compound	symmetry	system	theory	remark	result
LaSn	Cmcm, no. 63	-	r²SCAN	-	near-Fermi-level density of states (DOS, window half-width ≈ 0.2 eV) 0.744 states/eV per atom; average band velocity magnitude at EF 3.374 10⁵ m/s
ScZrRuFe (110)	F-43m, no. 216	8.9 Å thin film	r²SCAN	-	near-Fermi-level density of states (DOS, window half-width ≈ 0.2 eV) 0.846 states/eV per atom; spin polarization near the Fermi level -37.56 %; maximum local spin moment 2.525 μ_B
Ti2InN	R-3m, no. 166	-	r2SCAN+SOC	-	near-Fermi-level density of states (DOS, window half-width ≈ 0.2 eV) 0.602 states/eV per atom; average band velocity magnitude at EF 2.606 10⁵ m/s
Y6AsSe5 (010)	C2/m, no. 12	6.0 Å thin film	HSE06	doubtful	near-Fermi-level density of states (DOS, window half-width ≈ 0.2 eV) 0.409 states/eV per atom
BaAu2GaAl	P4/nmm, no. 129	-	r2SCAN+SOC	-	near-Fermi-level density of states (DOS, window half-width ≈ 0.2 eV) 0.533 states/eV per atom
FeCo3Pt (010)	P2_1/m, no. 11	5.4 Å thin film	GGA-PBEsol	-	near-Fermi-level density of states (DOS, window half-width ≈ 0.2 eV) 1.163 states/eV per atom; spin polarization near the Fermi level -66.78 %; maximum local spin moment 2.992 μ_B
Mo2C	R-3m	(11-20) surface, 7.4 Å film	r²SCAN	-	near-Fermi-level density of states (DOS, window half-width ≈ 0.2 eV) 0.766 states/eV per atom
CaAl4	I4/mmm	-	r2SCAN+D4	-	near-Fermi-level density of states (DOS, window half-width ≈ 0.2 eV) 0.270 states/eV per atom
HfZrCuSi4 (001)	Cmcm, no. 63	5.5 Å thin film	r²SCAN	-	near-Fermi-level density of states (DOS, window half-width ≈ 0.2 eV) 0.514 states/eV per atom
Ca2Fe2Ge2N (010)	C2/m, no. 12	5.9 Å thin film	GGA-PBEsol	-	near-Fermi-level density of states (DOS, window half-width ≈ 0.2 eV) 0.669 states/eV per atom; spin polarization near the Fermi level -11.05 %; maximum local spin moment 0.999 μ_B
Mg2MnNi3 (10-10)	P6_3/mmc, no. 194	12.7 Å thin film	r²SCAN	-	near-Fermi-level density of states (DOS, window half-width ≈ 0.2 eV) 0.511 states/eV per atom; spin polarization near the Fermi level -26.43 %; maximum local spin moment 3.572 μ_B
Ti2PtNi2 (100)	P4/mbm, no. 127	13.4 Å thin film	HISS	-	near-Fermi-level density of states (DOS, window half-width ≈ 0.2 eV) 0.361 states/eV per atom
Ti8ZnSb2 (001)	C2/m, no. 12	6.4 Å thin film	GGA-PBEsol	-	near-Fermi-level density of states (DOS, window half-width ≈ 0.2 eV) 1.791 states/eV per atom
Sc6PtTe2	P-62m	-	HSE12	-	near-Fermi-level density of states (DOS, window half-width ≈ 0.2 eV) 0.706 states/eV per atom
HfNb2B4	Immm	(010) surface, 8.3 Å film	GGA-PBEsol	-	near-Fermi-level density of states (DOS, window half-width ≈ 0.2 eV) 0.565 states/eV per atom
PtCu4	I4/m, no. 87	-	r2SCAN+SOC	-	near-Fermi-level density of states (DOS, window half-width ≈ 0.2 eV) 0.329 states/eV per atom
AgCu2Al2 (100)	P4/mbm, no. 127	7.1 Å thin film	r²SCAN	-	near-Fermi-level density of states (DOS, window half-width ≈ 0.2 eV) 0.221 states/eV per atom
WTi2O6	P-31m	-	GGA-PBEsol	-	near-Fermi-level density of states (DOS, window half-width ≈ 0.2 eV) 0.531 states/eV per atom; spin polarization near the Fermi level 42.90 %; Hill-averaged shear modulus GH 120.1 GPa; Hill-averaged Young's modulus 310.8 GPa; C11 417.1 GPa; C12 180.9 GPa
AuIn8 (110)	I4/mmm, no. 139	13.9 Å thin film	MS-B86bl	-	near-Fermi-level density of states (DOS, window half-width ≈ 0.2 eV) 0.407 states/eV per atom
GeSiCSn	Pmm2	(100) surface, 16.2 Å film	r²SCAN	-	near-Fermi-level density of states (DOS, window half-width ≈ 0.2 eV) 0.115 states/eV per atom
TaWC2	-	(11-20) film, ≈7 Å thick, Ta → Nb substitution at the outermost Ta sites	HSE06	-	near-Fermi-level density of states (DOS, window half-width ≈ 0.2 eV) 0.397 states/eV per atom
V5Cr4 (110)	I4/mmm, no. 139	18.4 Å thin film	mBEEF	-	near-Fermi-level density of states (DOS, window half-width ≈ 0.2 eV) 0.974 states/eV per atom
Ti5Ru3 (110)	P4/mmm, no. 123	4.3 Å thin film	LDA	-	near-Fermi-level density of states (DOS, window half-width ≈ 0.2 eV) 1.316 states/eV per atom
CoTeBr	Pmmn, no. 59	sheet, 2 ML	rVV10	-	near-Fermi-level density of states (DOS, window half-width ≈ 0.2 eV) 0.428 states/eV per atom; spin polarization near the Fermi level -6.03 %; maximum local spin moment 0.189 μ_B
Zr3Ti3Ge2Si	P-62m	(10-10) surface, 18.2 Å film	HSE06	-	near-Fermi-level density of states (DOS, window half-width ≈ 0.2 eV) 0.493 states/eV per atom
Ir5Rh4 (001)	Immm, no. 71	17.1 Å thin film	HISS	-	near-Fermi-level density of states (DOS, window half-width ≈ 0.2 eV) 0.778 states/eV per atom
NbW2Mo4 (110)	Fmmm, no. 69	5.1 Å thin film	r²SCAN	-	near-Fermi-level density of states (DOS, window half-width ≈ 0.2 eV) 0.948 states/eV per atom
TiMoSn	I4/mmm	(110) surface, 6.7 Å film	GGA-PBEsol	-	near-Fermi-level density of states (DOS, window half-width ≈ 0.2 eV) 1.059 states/eV per atom
Ti3RuZn2	P4/mmm, no. 123	-	r²SCAN	-	near-Fermi-level density of states (DOS, window half-width ≈ 0.2 eV) 0.405 states/eV per atom
Sr4In2Ga	-	(10-11) film, ~14 Å thick, indexed on the ordered crystal's axes, outermost Sr replaced by Ca	GGA-PBEsol	-	near-Fermi-level density of states (DOS, window half-width ≈ 0.2 eV) 0.972 states/eV per atom
Mo3CoNi2Si3 (010)	Imm2, no. 44	6.1 Å thin film	r²SCAN	-	near-Fermi-level density of states (DOS, window half-width ≈ 0.2 eV) 0.638 states/eV per atom
Rb3O4F	I4/mmm, no. 139	-	LDA	-	near-Fermi-level density of states (DOS, window half-width ≈ 0.2 eV) 1.288 states/eV per atom